DFT results

bare (100) face of TiN, reaction PC4H10O3* → C4H8 + PH2O3* at a full inhibitor layer of butylphosphonic acid (bound by BuPO3H2 → PC4H10O3* + ½ H2; 5.6 per nm²), 1.78 nm² cell by optB88-vdW//r2SCAN+rVV10 (remark: r2SCAN+rVV10 missed its lab check on layers' densities and losses; other bonds change too; the products may lie far above their lowest places) → reaction energy before product desorption 1.24 eV
bare (110) face of tungsten, reaction HfCl4 → HfCl3* + Cl* at a full inhibitor layer of 1-octanethiol (bound by OctSH → C8H17S* + ½ H2; 6.1 per nm²), 1.48 nm² cell by r2SCAN+rVV10 (remark: not checked against measurements; a higher saddle may lie on the way; an unconfirmed saddle) → transition-state energy relative to the separated reactants 2.62 eV, activation energy E_a referenced to the adsorbed state 2.90 eV, change in transition-state energy on inhibition, inhibited minus uninhibited, most favourable site on each surface 5.64 eV
bare (0001) face of ruthenium, HfCl4 adsorbed on a full inhibitor layer of benzenethiol (bound by PhSH → C6H5S* + ½ H2; 1.9 per nm²), 1.57 nm² cell by transition-state theory on r2SCAN+rVV10 (remark: not checked against measurements; with estimated vibrations) → log10 of the prefactor of molecular desorption in s⁻¹ at 250 °C 17.6
dried amorphous SiO2, with strained, exposed Si and 1.4 free OH per nm², reaction [C2H6N]* + Ru(tmm)(CO)3 → [C2H6N]Ru(tmm)(CO)2* + CO (Ru(tmm)(CO)3 = tricarbonyl(trimethylenemethane)ruthenium) at a full inhibitor layer of (dimethylamino)trimethylsilane (bound by SiMe3(NMe2) → SiC3H9* + C2H6N*; 0.7 per nm²), 1.45 nm² cell, gas at 10 Pa by transition-state theory on HSE06-D3(BJ)//r2SCAN+rVV10 (remark: not checked against measurements; an unconfirmed saddle; one patch of a glass that a learned potential made; the slab has a lower form; with estimated vibrations) → log10[k(250 °C)/s⁻¹] for the adsorbed precursor state reacting -9.0
bare (111) face of copper, Hf(NO3)4 adsorbed on a full inhibitor layer of aniline (bound by aniline → C6H6N* + ½ H2; 5.4 per nm²), less one molecule per cell,, 1.48 nm² cell by r2SCAN+rVV10 → vertical position of the precursor's Hf atom relative to the topmost non-hydrogen atom of the unperturbed layer, positive above 3.2 angstrom
La₂O₃(0001) (hexagonal, hydroxylated, 10.0 OH/nm²), reaction MoF6 → MoF5* + F*, 1.20 nm² cell by HSE06-D3(BJ)//r2SCAN+rVV10 (remark: r2SCAN+rVV10 missed its lab check on barriers; includes a surface proton's move; other bonds change too; the slab has a lower form; the surface has many forms, and lower ones may exist) → activation energy E_a referenced to the adsorbed state 0.90 eV
Si(100)-(2×1), with one H on each dimer atom, carrying the product of Mo(MeCp)(CO)2(NO) → Mo(MeCp)(CO)(NO)* + CO, reaction MoH(MeCp)(CO)(NO)* + H2 → MoH2(CO)(NO)* + MeCpH, 1.18 nm² cell by optB88-vdW//r2SCAN+rVV10 (remark: not checked against measurements) → ΔE_rxn (separated reactants → separated products) 3.12 eV, energy of the separated products relative to the separated reactants, with surface annealing 2.38 eV
OH-terminated amorphous HfO₂ (6.7 OH nm⁻²), reaction O-H* + LaCp3 → O-La(C5H5)2* + CpH (LaCp3 = tris(cyclopentadienyl)lanthanum) at a full inhibitor layer of butanethiol (bound by BuSH + OH* → C4H9S* + H2O; 3.3 per nm²), less one molecule per cell,, 1.19 nm² cell by HSE06-D3(BJ)//r2SCAN+rVV10 (remark: not checked against measurements; one patch of a glass that a learned potential made) → transition-state energy relative to the separated reactants -0.66 eV, activation energy E_a referenced to the adsorbed state 0.89 eV, change in transition-state energy on inhibition, inhibited minus uninhibited, most favourable site on each surface 0.68 eV, final-state energy with products adsorbed, relative to reactants at infinite separation -1.03 eV, ΔE_rxn (separated reactants → separated products) -0.37 eV
Mo(110)-(2×1)-O (0.5 ML, threefold hollow sites), reaction Hf(NMe2)4 → HfC6H18N3* + C2H6N* (Hf(NMe2)4 = tetrakis(dimethylamido)hafnium) at a full inhibitor layer of aniline (bound by aniline → C6H6N* + ½ H2; 3.9 per nm²), 1.82 nm² cell, gas at 10 Pa by transition-state theory on optB88-vdW//r2SCAN+rVV10 (remark: not checked against measurements; from a constrained structure, not a true saddle; the inhibitors move aside, over an unknown barrier; with estimated vibrations) → log10[k(250 °C)/s⁻¹] for the adsorbed precursor state reacting -37.4
β-Si3N4(0001) with 6.0 OH and 6.0 NH per nm², carrying the product of O-H* + Mo(PhEt)2 → O-Mo(PhEt)(PhEt·H)*, reaction Mo(PhEt)(PhEt·H)* + H2 → MoH(PhEt)(PhEt·H)* + H* (with that H on an atom that held the fragment), 1.50 nm² cell, gas at 10 Pa by transition-state theory on optB88-vdW//r2SCAN+rVV10 (remark: not checked against measurements; a lower path may exist; the reference surface relaxed to a lower form; the slab has a lower form; the surface rearranged as it relaxed) → Arrhenius parameter E_a for the rate constant from the adsorbed state at 250 °C 0.90 eV, log10[k(250 °C)/s⁻¹] for the adsorbed precursor state reacting 2.1, log10 of the forward rate per site in s⁻¹ at 250 °C, ignoring the reverse reaction -5.4
amorphous TiO₂ carrying chemisorbed O-MoH(C₅H₅)₂* (from MoCp2H2 + O-H*, H₂ eliminated), 4.1 OH per nm², H2 adsorbed, 1.46 nm² cell by r2SCAN+rVV10 (remark: not checked against measurements; one patch of a glass that a learned potential made) → molecular adsorption energy (negative if bound) -0.09 eV
hydroxylated wurtzite ZnO(0001), with 5.6 bridging OH per nm², reaction [C4H9S]* + Ru(EtCp)2 → EtCp* + [C4H9S]Ru(EtCp) (Ru(EtCp)2 = bis(ethylcyclopentadienyl)ruthenium) at a full inhibitor layer of butanethiol (bound by BuSH + OH* → C4H9S* + H2O; 5.5 per nm²), 1.44 nm² cell by optB88-vdW//r2SCAN+rVV10 (remark: not checked against measurements; from a constrained structure, not a true saddle; the polar slab has an unscreened field) → transition-state energy relative to the separated reactants 8.24 eV, activation energy E_a referenced to the adsorbed state 8.90 eV
amorphous MoO₃ with 4.1 × 10¹⁴ OH/cm² (model of Mo native oxide), reaction [C2H3O2]* + MoCl5 → Cl* + [C2H3O2]MoCl4* at a full inhibitor layer of acetic acid (bound by AcOH + OH* → C2H3O2* + H2O; 4.1 per nm²), less one molecule per cell,, 1.46 nm² cell by r2SCAN+rVV10 (remark: not checked against measurements; a structure isn't fully relaxed; one patch of a glass that a learned potential made; the reference layer relaxed to a lower form) → final-state energy with products adsorbed, relative to reactants at infinite separation -0.67 eV
bare (111) face of iridium, tricarbonyl(trimethylenemethane)ruthenium adsorbed on a full inhibitor layer of aniline (bound by aniline → aniline*; 1.3 per nm²), less one molecule per cell,, 1.59 nm² cell by r2SCAN+rVV10 (remark: not checked against measurements) → molecular adsorption energy (negative if bound) -3.40 eV
hydroxylated m-ZrO₂(1̄11) surface (4.5 bridging OH/nm²), bis(acetylacetonato)dioxomolybdenum adsorbed, 1.33 nm² cell by r2SCAN+rVV10 (remark: includes a rearrangement of the surface) → ΔS_ads^harm at 250 °C, 1 bar -253 J/(mol K)
amorphous WO3 with 4.1 OH per nm² (a model of tungsten's native oxide), carrying the product of O-H* + Ru(C6H6)(chd) → O-Ru(C6H6)(chd·H)*, H2 adsorbed, 1.46 nm² cell by r2SCAN+rVV10 (remark: not checked against measurements; one patch of a glass that a learned potential made) → molecular adsorption energy (negative if bound) -0.09 eV
bare (111) face of rhodium, reaction [C6H6N]* + Ru(tmm)(CO)3 → [C6H6N]Ru(tmm)(CO)2* + CO (Ru(tmm)(CO)3 = tricarbonyl(trimethylenemethane)ruthenium) at a full inhibitor layer of aniline (bound by aniline → C6H6N* + ½ H2; 3.0 per nm²), less one molecule per cell,, 0.99 nm² cell, gas at 10 Pa by transition-state theory on optB88-vdW//r2SCAN+rVV10 (remark: not checked against measurements; from a constrained structure, not a true saddle; its electronic state is in doubt; r2SCAN+rVV10's magnetism here may be an artefact; with estimated vibrations) → Arrhenius parameter E_a for the rate constant from the adsorbed state at 250 °C 0.32 eV, log10[k(250 °C)/s⁻¹] for the adsorbed precursor state reacting 8.3, log k_b (base 10, backward reaction, s⁻¹) at 250 °C 1.5, log10 of the forward rate per site in s⁻¹ at 250 °C, ignoring the reverse reaction 2.0